Computed values

triclinic cesium niobium molybdenum oxide (Cs$_8$NbMo$_3$O$_{16}$) (P-1) was studied in r2SCAN+U, where its ρ$_{calc}$ equals 4.30 g cm⁻³ and its decomposition energy (negative if stable) equals 24 meV per atom.
Within DFT (r2SCAN), orthorhombic cobalt telluride (CoTe$_3$) (Pnnm) is found to have a ρ$_{calc}$ of 7.47 g cm⁻³, a decomposition energy (negative if stable) of 35 meV per atom, a cohesive energy of 2.97 eV per atom and a DOS(E$_F$) of 0.17 per eV per atom.
Within DFT (r2SCAN), monoclinic NaLiRh$_5$CuAu$_4$In$_{20}$ (Cm) is found to have a ρ$_{calc}$ of 9.05 g cm⁻³, a decomposition energy (negative if stable) of 34 meV per atom, a cohesive energy of 3.33 eV per atom and a DOS(E$_F$) of 0.39 per eV per atom.
TlInP2 (I-42d) was studied in r2SCAN+rVV10, where its ρ$_{calc}$ equals 6.01 g cm⁻³, its decomposition energy (negative if stable) equals 107 meV per atom and its cohesive energy equals 3.11 eV per atom.
monoclinic Ru-Zn compound Ru$_3$Zn (C2/m) was studied in DFT (r2SCAN), where its ρ$_{calc}$ equals 11.28 g cm⁻³, its decomposition energy (negative if stable) equals 62 meV per atom, its cohesive energy equals 5.09 eV per atom and its DOS(E$_F$) equals 0.64 per eV per atom.
Within DFT (r2SCAN), tetragonal scandium bismuth oxide (Sc$_2$BiO) (P4/nmm) is found to have a ρ$_{calc}$ of 6.97 g cm⁻³, a decomposition energy (negative if stable) of 52 meV per atom, a cohesive energy of 5.30 eV per atom and a DOS(E$_F$) of 0.46 per eV per atom.
In experiments on La2Si2O7 (type G (pseudo-orthorhombic, P21/n), P21/c), the density is 4.71 g/cm³ (powder, X-ray density). Within DFT (r2SCAN), monoclinic La$_2$Si$_2$O$_7$ (P2$_1$/m) is found to have a ρ$_{calc}$ of 4.55 g cm⁻³, a decomposition energy (negative if stable) of 23 meV per atom and a cohesive energy of 6.84 eV per atom.
hexagonal titanium silicide (Ti$_3$Si$_2$) (P6$_3$22) was studied in DFT (r2SCAN), where its ρ$_{calc}$ equals 4.36 g cm⁻³, its decomposition energy (negative if stable) equals 53 meV per atom, its cohesive energy equals 5.43 eV per atom and its DOS(E$_F$) equals 0.60 per eV per atom.
Ta12TlGe3C6Se6 (P-62m) was studied in DFT (r2SCAN), where its ρ$_{calc}$ equals 10.57 g cm⁻³, its decomposition energy (negative if stable) equals -1 meV per atom, its cohesive energy equals 6.79 eV per atom and its DOS(E$_F$) equals 0.26 per eV per atom.
Within DFT (r2SCAN), Bi2Ir3Te9 (Cmcm) is found to have a ρ$_{calc}$ of 8.60 g cm⁻³, a cohesive energy of 3.52 eV per atom and a DOS(E$_F$) of 0.299 per eV per atom.
Within DFT (r2SCAN), antiperovskite Mg3AsN (Pm-3m) is found to have a ρ$_{calc}$ of 3.62 g cm⁻³, a decomposition energy (negative if stable) of -35 meV per atom and a cohesive energy of 3.45 eV per atom.
Within r2SCAN+rVV10, monoclinic CsHf$_{16}$Si$_{16}$Sb$_9$Te$_7$ (Cm) is found to have a ρ$_{calc}$ of 7.79 g cm⁻³, a decomposition energy (negative if stable) of 36 meV per atom, a cohesive energy of 5.31 eV per atom and a DOS(E$_F$) of 0.24 per eV per atom.